MgGeSe₂ in P3̄m1, #164; r2SCAN; Ge 4s orbital occupancy per atom: 2.0; Ge 4s-band center vs. VBM (occupied states): -6.97 eV; Ge 4p orbital occupancy per atom: 1.8; Se 4p orbital occupancy per atom: 4.9; Se 4p-band center vs. VBM (occupied states): -3.03 eV
La₆Sb₂Se₃S in C2/m, #12; r2SCAN+rVV10; spectral width of the hyperbolic regime: 0.00 eV; mean interband ε″ (800–2500 nm): 7.2
AuCa₂P in Amm2, #38; r2SCAN; ε′(633 nm): 14; imaginary part of the dielectric function at 633 nm: 8.2
Pd₂ZrLaSb₂ in P3̄m1, #164; r2SCAN; principal EFG component V_zz at the Sb site: -2.06 ×10²¹ V/m²; η of the EFG at Sb: 0.21; unsigned quadrupole coupling constant (QCC) of Sb: 27.1 MHz; highest Sb NQR frequency: 8.05 MHz
Tl₂LiSbO₆ in R3, #146; r2SCAN; d_NN(Sb–O): 1.98 Å; d_NN(Li–O): 2.07 Å; d_NN(Tl–O): 2.18 Å
MnNi2Pt in P4/mmm; r2SCAN; magnetic moment per atom: 1.36 μB/atom
Ga₂PtMg₃Y₃ in P6̄2m, #189; r2SCAN; E_f: -0.73 eV per atom
VSc₃Mg₂S₈ in R3̄m, #166; r2SCAN shifted to the HSE06 gap; computed E_onset − E_g: 0.17 eV; direct absorption edge (α = 10 μm⁻¹): 3.46 eV; coefficient of direct absorption for 589 nm light: 0.00 per μm; limiting efficiency of a 0.5-micrometre-thick solar cell based on the direct absorption spectrum: 15.0 %
Rh₂CaBaN₂ in P4̄m2, #115; r2SCAN; ε′(633 nm): -1.7; imaginary part of the dielectric function at 633 nm: 4.7
Ni₉ScSb₂ in P4/mmm, #123; r2SCAN; V/N: 12.5 A^3/atom
C₁₀H₁₄CoN₄O₈ in P1̄, #2; r2SCAN+rVV10; magnetic moment per atom: 0.08 μB/atom
LaSrB₁₂ in P4/mmm, #123; r2SCAN; density of electronic states at ε_F: 0.076 per eV per atom
Sn₂AgCa₃ in Pnma, #62; r2SCAN; density of states at the Fermi level with spin-orbit coupling: 0.41 per eV per atom
Pd₃LaS₄ in Pm3̄n, #223; r2SCAN; reflectance at a wavelength of 450 nm: 37 %; reflectance at a wavelength of 550 nm: 37 %; reflectance at a wavelength of 633 nm: 42 %; reflectance at a wavelength of 650 nm: 42 %
CuYLa in I4mm, #107; r2SCAN; modulus of rigidity: 21.7 GPa; Young's modulus: 56.4 GPa; ν: 0.30; mass density: 5.90 g/cm^3; bulk modulus B: 46.2 GPa; universal anisotropy index A^U: 0.20
Tl2CaUTe4 in P2/m; r2SCAN+rVV10; magnetic moment per atom: 0.00 μB/atom
ThHSI in R3m, #160; r2SCAN+rVV10; ⟨q_Bader⟩(Th): 2.28 e; ⟨q_Bader⟩(H): -0.60 e; ⟨q_Bader⟩(S): -1.14 e; ⟨q_Bader⟩(I): -0.54 e
VCrMnSe₄ in Cm, #8; r2SCAN; d_NN(V–Se): 2.48 Å; d_NN(Cr–Se): 2.53 Å; d_NN(Mn–Se): 2.54 Å
GaRhGe₂ in Cmcm, #63; r2SCAN; d_NN(Rh–Ga): 2.51 Å; shortest Ge–Ge distance: 2.52 Å
Na4PaF10 in P4/m; HSE06; largest magnitude of the magnetisation integrated over one F-centred atomic sphere: 0.48 Bohr magnetons
antifluorite IrK₂Br₆; r2SCAN+rVV10; absorptive part of the interband relative permittivity at 3 eV: 1.6; absorptive part of the interband relative permittivity at 5 eV: 2.6
C₈H₂₁O₄PS in P1̄, #2; r2SCAN+rVV10; O 2p orbital occupancy per atom: 4.9; O 2p-band center vs. VBM (occupied states): -2.70 eV; S 3p orbital occupancy per atom: 1.3; S 3p-band center vs. VBM (occupied states): -5.92 eV
Co₃Zr₂Si in P6₃/mmc, #194; r2SCAN; absorptive part of the interband relative permittivity at 3 eV: 17; absorptive part of the interband relative permittivity at 5 eV: 8.7
RhCoMn₂ in Imm2, #44; r2SCAN; free-carrier plasma frequency: 3.15 eV; root mean square (RMS) electron velocity on the Fermi surface: 3.03 ×10⁵ m/s; figure of merit ρ_0λ: 15.9 ×10⁻¹⁶ Ω m²; minimum plasma frequency: 2.02 eV; plasma frequency along the direction where it is highest: 3.84 eV; ρλ product along the best axis: 11.9 ×10⁻¹⁶ Ω m²
Al₄Au₃NiLa₂ in P4̄m2, #115; r2SCAN; spectral width of the hyperbolic regime: 0.00 eV; mean interband ε″ (800–2500 nm): 32
W₂Sr₃O₉ in C2/c, #15; HSE06; computed E_gap: 4.32 eV
Ga₈Ir₃Tm₃ in Immm, #71, 193Ir Mössbauer spectroscopy; r2SCAN; mean IS (vs. metallic Ir): -0.22 mm/s
ZrNiAs in P63/mmc; r2SCAN; absorptive part of the interband relative permittivity at 3 eV: 11; absorptive part of the interband relative permittivity at 5 eV: 10
La2ZnIn in Fm-3m; r2SCAN; modulus of rigidity: 20.2 GPa; Young's modulus: 53.2 GPa; ν: 0.32; mass density: 6.50 g/cm^3; bulk modulus B: 48.5 GPa; universal anisotropy index A^U: 1.7
Pd₅Sr₂As₃ in Ibam, #72; r2SCAN; Bader volume averaged over Sr sites: 18.2 Å³; Bader volume averaged over Pd sites: 20.4 Å³; Bader volume averaged over As sites: 20.5 Å³
ZnCoY₆ in I4/mmm, #139; r2SCAN; ⟨q_Bader⟩(Y): 0.64 e; ⟨q_Bader⟩(Co): -1.99 e; ⟨q_Bader⟩(Zn): -1.85 e
trolleite (Al₄P₃O₁₅H₃); r2SCAN; hole effective mass at 14° from [101]: 5.1 m₀; hole effective mass along [010]: 5.2 m₀; effective mass of holes at 24° to the c-axis: 14 m₀